Simulation summary

compound; space group; functional; energy relative to the composition-weighted average of ZrTi3O8 and ZrHf3O8 in their C2/m forms [meV per atom]
ZrHfTi2O8; P-1; optB88-vdW; 6.064